Simulation summary

formula	system	functional	remark	quadrupole coupling C_Q of ⁷¹Ga [MHz]
non-crystalline InGaZnO4 formed by cooling at 3 kelvin per picosecond	Ga atom (bonded to 4 O; 2.60 Å from the defect) at interstitial H (charge +1; as a hydroxyl; nearest metals Zn at 2.6 Å, Ga at 2.6 Å, Zn at 2.7 Å, In at 2.8 Å and In at 3.2 Å)	HSE06 on r2SCAN geometries	such values missed their lab check; a learned potential made the glass; includes a lasting rearrangement of the glass	13.9